DFT results

Ni₂RuSe₆ [Pbca] / r2SCAN / maximum magnetic moment on an individual atom: 1.20 μ_B / J_s: 0.00 T / energy advantage of parallel spin alignment over the best alternative arrangement: -105 meV per magnetic atom
Ba₂BiFeO₆ [R3̄m] / r2SCAN+U / computed E_g: 1.42 eV
MnVF6 [R-3] / r2SCAN+U / maximum magnetic moment on an individual atom: 4.21 μ_B / J_s: 0.00 T / energy advantage of parallel spin alignment over the best alternative arrangement: -2.7 meV per magnetic atom
Mn₃C [I4̄2m] / r2SCAN / maximum magnetic moment on an individual atom: 2.71 μ_B / J_s: 0.00 T / abs(P(E_F)): 0.0 % / energy advantage of parallel spin alignment over the best alternative arrangement: -170 meV per magnetic atom
Li₂CoMnO₄ [P1] / r2SCAN+U / enthalpy of formation: -1.93 eV per atom
K2Be(SO4)2 [P-4] / HSE06 / computed lowest direct bandgap: 7.05 eV / density: 2.36 g/cc / energy above the lowest-energy combination of other phases: 32 meV atom⁻¹
CsCoCl3 [P63/mmc] / r2SCAN+rVV10 / current spin polarization along the optimal direction: 0.0 % / maximal altermagnetic spin-splitting energy: 0.00 eV / avg. altermagnetic splitting ΔE_avg: 0.000 eV / E(lowest non-altermagnetic order) − E(lowest altermagnetic order): -413.0 meV per magnetic atom
RbNaO [P4/nmm] / PBEsol / net magnetic moment μ: 0.00 μB/atom